{"formula": "orthorhombic hafnium palladium silicide (HfPdSi2)", "sg": "Pmc2_1", "case": "(010) slab, 20.9 Å thin film", "xc": "r²SCAN", "calculated electronic band gap [eV]": 0.00}
{"formula": "rhombohedral strontium vanadium oxide (Sr3V2O8)", "sg": "R-3m", "case": "substitutional indium impurity at the strontium site (10-fold site), dopant: In, 16.7%", "xc": "HSE06", "calculated energy of the lowest unoccupied state relative to the highest occupied state [eV]": 0.000}
{"formula": "Pb2CdSeTe2", "sg": "Imm2", "case": "(010) surface, 9.3 Å film", "xc": "HISS+SOC", "remark": "doubtful: this k-mesh is coarse for a metal", "electron affinity χ [eV]": 4.00}
{"formula": "Rb2FeSe2O6", "sg": "R-3m", "case": "In substituting for Fe, 1 in 4", "xc": "HSE06", "remark": "doubtful", "calculated largest energy gap near the Fermi level [eV]": 3.315}